ZrPdGe in P-6m2 by WC -> volume 17 Å³/atom
ZrHfNi2Ge4 in P4mm by MACE-MPA-0 (machine-learned potential) -> volume 16 Å³/atom
CsBrF2 in R-3m, +1.5% biaxial strain parallel to (0001) by DFT (r2SCAN) -> volume 24 Å³/atom
MgPb3SnSe5 in R3m by DFT (LDA) -> volume 25 Å³/atom
CeMnGe in P4/nmm by PET-OMat-S (machine-learned potential) -> volume 19 Å³/atom
BaSrAgAuO4 in P-1 by TPSSh -> volume 17 Å³/atom
TaNi2Al in Immm by DFT-PBEsol -> volume 13 Å³/atom
Ta5Al in Cmmm by r2SCAN+D3(BJ)-ATM -> volume 17 Å³/atom